First-principles data

## monoclinic zirconium oxide, complex of a titanium dopant on a zirconium site and a carbon dopant on an oxygen site, charge -1, spin 1/2, on the O site with 4 Zr at a mean 2.21 Å, about C1 symmetry, nucleus: O with 3 Zr at 2.10 to 2.23 Å and 1 Ti at 2.42 Å, 2.66 Å from the atom with the most spin
r²SCAN on HSE06 geometries results
remark: this charge is never the stable one
¹⁷O C_Q: -1.19 MHz
∫(ρ↑ − ρ↓) dV over the atom's Voronoi cell: 0.027 electrons

## alpha-quartz silicon(IV) oxide [P3221, No. 154], complex of a zirconium dopant on a silicon site and a sulfur dopant on an oxygen site, charge +1, spin 1/2, about C1 symmetry, nucleus: O with 1 Si at 1.61 Å and 1 Zr at 1.94 Å, 2.82 Å from the atom with the most spin
r²SCAN on HSE06 geometries results
¹⁷O C_Q: -2.52 MHz
∫(ρ↑ − ρ↓) dV over the atom's Voronoi cell: 0.041 electrons

## ZnO (zinc monoxide), iridium dopant on a zinc site, charge +2, spin 1/2, about Cs symmetry, nucleus: O with 3 Zn at 2.01 to 2.03 Å and 1 Ir at 2.07 Å, 2.07 Å from the atom with the most spin
DD-PBE0 on HSE06 geometries results
remark: sensitive to the k-mesh
¹⁷O C_Q: -4.47 MHz
∫(ρ↑ − ρ↓) dV over the atom's Voronoi cell: 0.011 electrons

## hafnon (hafnium(IV) silicate), vacant silicon site, charge +2, spin 2, about Cs symmetry, nucleus: O with 1 Si at 1.63 Å and 2 Hf at 2.13 to 2.32 Å, 2.2 Å from the atom with the most spin
PBEsol on HSE06 geometries results
remark: a lower, rearranged state exists; the state is in doubt; the sign means little, as η is near 1
¹⁷O C_Q: 4.14 MHz

## hexagonal germanium oxide, aluminum dopant on a germanium site, charge 0, spin 1/2, about C1 symmetry, nucleus: O with 1 Al at 1.72 Å and 1 Ge at 1.72 Å, 2.68 Å from the atom with the most spin
r²SCAN on HSE06 geometries results
remark: HSE06, which gave the structure, may spread the hole too far
¹⁷O C_Q: -4.77 MHz
∫(ρ↑ − ρ↓) dV over the atom's Voronoi cell: 0.179 electrons

## α-aluminium oxide [R-3c, No. 167], complex of a germanium dopant on an aluminum site and a fluorine dopant on an oxygen site, charge +1, spin 1/2, about C1 symmetry, nucleus: O with 1 Ge at 1.88 Å and 3 Al at 1.89 to 2.05 Å, 1.88 Å from the atom with the most spin
DD-PBE0 on HSE06 geometries results
remark: this charge is never the stable one; the sign means little, as η is near 1
¹⁷O C_Q: 3.05 MHz

## ferroelectric orthorhombic hafnium dioxide, complex of a nitrogen dopant on an oxygen site and an aluminum dopant on a hafnium site, charge +1, spin 1/2, on the O site with 3 Hf at a mean 2.10 Å, about C1 symmetry, nucleus: O with 1 N at 1.41 Å and 2 Hf at 2.15 to 2.27 Å, 1.41 Å from the atom with the most spin
r²SCAN on HSE06 geometries results
remark: the electron may be partly the host's own
¹⁷O C_Q: -11.8 MHz
∫(ρ↑ − ρ↓) dV over the atom's Voronoi cell: 0.099 electrons

## zircon (ZrSiO4), complex of interstitial hydrogen and a fluorine dopant on an oxygen site, charge -1, spin 1/2, about C1 symmetry, nucleus: O with 1 Si at 1.61 Å and 2 Zr at 2.20 to 2.23 Å, 2.23 Å from the atom with the most spin
DD-PBE0 on HSE06 geometries results
remark: the sign means little, as η is near 1
¹⁷O C_Q: -2.68 MHz